Simulation summary

We ran r2SCAN+rVV10 on Cs3Ce3SnSe8 in R-3m and found that its partial DOS of Ce 5d states at E$_{F}$ per eV and Ce atom is 0.099, its partial DOS of Ce 4f states at E$_{F}$ per eV and Ce atom is 4.08, its partial DOS of Sn 5s states at E$_{F}$ per eV and Sn atom is 0.41, its partial DOS of Sn 5p states at E$_{F}$ per eV and Sn atom is 0.019 and its partial DOS of Se 4p states at E$_{F}$ per eV and Se atom is 0.081.